Task: estimate the PBEsol result for LaFe2Si (R-3m, rhombohedral).
Answer: ΔEf -0.38 eV atom⁻¹

Task: estimate the LAK result for ScCuGa (Pnma, orthorhombic) (remark: doubtful: it includes the strain energy of another functional's geometry).
Answer: ΔEf -0.51 eV atom⁻¹